We ran GGA-PBEsol on the (010) surface of monoclinic ZrO2 (P21/c) (10.5 Å film) (remark: doubtful: it includes the strain energy of another functional's geometry) and found that its surface energy σ is 2.4 J/m2. In the lab, ZrO2 (monoclinic, P21/c) shows a mean surface energy of 2.9 J/m² (surface enthalpy, hydrated surface, averaged over facets, calorimetry on nanoparticles).
When tetragonal CuPt (P4/mmm, no. 123) is calculated with GGA-PBE (remark: doubtful), the mean density of states in a window of roughly ±0.4 eV centred on EF is 0.839 states/eV per atom.
We ran r2SCAN meta-GGA on rhombohedral CsICl2(10-10) (R-3m, no. 166) (thickness t = 3.6 Å) and found that its CBM depth below vacuum is 3.6 eV.
We ran optB88-vdW on CoNiCu (Imm2) and found that its net spin moment is 0.7 μB/atom.
When a sheet of Pt2SSe3 is calculated with r2SCAN meta-GGA (remark: doubtful), the CBM depth below vacuum is 4.6 eV.
When a sheet of ZrTiSe2Te2 is calculated with DFT-LDA (remark: doubtful), the E_vac − EF is 5.3 eV.
When a neutral W vacancy in WMoTe4 (P21/m) (24-atom cell) is calculated with r2SCAN meta-GGA, the mean density of states in a window of roughly ±0.4 eV centred on EF is 0.436 states/eV per atom.
We ran GGA-PBE on P(Si) in monoclinic Ge2Si (P21/m, no. 11) (sublattice concentration 1/8) (remark: doubtful) and found that its substitution energy E_sub is 0.2 eV.